[DFT (r2SCAN)] Sc2Mg2Co in I4/mmm, no. 139: single-crystal elastic constant C11 = 131 GPa, single-crystal elastic constant C12 = 18.2 GPa, single-crystal elastic constant C13 = 40.7 GPa, single-crystal elastic constant C33 = 79.5 GPa, single-crystal elastic constant C44 = 60.1 GPa, single-crystal elastic constant C66 = 29.5 GPa
[r2SCAN+rVV10] C2H10Li2N2O8S2 in C2/c, no. 15: single-crystal elastic constant C46 = -4.3 GPa
[DFT (r2SCAN)] Ta2Nb3Ru in Cmmm, no. 65: single-crystal elastic constant C44 = 77.6 GPa, single-crystal elastic constant C55 = 74.1 GPa, single-crystal elastic constant C66 = 91.7 GPa
[r2SCAN+rVV10] La4SbAsTe2 in P2/m: single-crystal elastic constant C46 = 22.7 GPa
[DFT (r2SCAN)] Ta4Cu3 in P6/mmm, no. 191: single-crystal elastic constant C11 = 335 GPa, single-crystal elastic constant C12 = 152 GPa, single-crystal elastic constant C13 = 108 GPa, single-crystal elastic constant C33 = 400 GPa, single-crystal elastic constant C44 = 80.3 GPa
[DFT (r2SCAN)] CrMnAl2 in P4mm, no. 99: single-crystal elastic constant C11 = 143 GPa, single-crystal elastic constant C12 = 63.4 GPa, single-crystal elastic constant C13 = 67.5 GPa, single-crystal elastic constant C33 = 160 GPa, single-crystal elastic constant C44 = 119 GPa, single-crystal elastic constant C66 = 110 GPa
[DFT (r2SCAN)] Sc2AlCrS6 in R3, no. 146: single-crystal elastic constant C15 = -5.1 GPa
[DFT (r2SCAN)] Mg3PdPt12 in P4/mmm: single-crystal elastic constant C11 = 296 GPa, single-crystal elastic constant C12 = 180 GPa, single-crystal elastic constant C13 = 176 GPa, single-crystal elastic constant C33 = 299 GPa, single-crystal elastic constant C44 = 104 GPa, single-crystal elastic constant C66 = 114 GPa